Simulation summary

C8H3BrO4Zn (P21/c)
functional: r2SCAN+rVV10
energy above hull: 231 meV/atom
cohesive energy: 5.40 eV/atom
density: 2.52 g/cm³

lithium perchlorate (#62)
functional: r²SCAN
energy above hull: 64 meV/atom
cohesive energy: 3.02 eV/atom
density: 2.50 g/cm³
measured: density 2.43 g/cm³ (given as specific gravity)

C₁₆H₁₈CdN₁₂O₂S₂ (#2)
functional: r2SCAN + SOC
valence spin splitting: 0.00 meV
valence spin splitting coefficient α: 0.00 eV Å
conduction spin splitting: 0.00 meV
conduction spin splitting coefficient α: 0.00 eV Å

Sr₂MgIn (#123)
functional: r²SCAN
resistivity times mean free path along worst axis: 39.2 ×10⁻¹⁶ Ω m²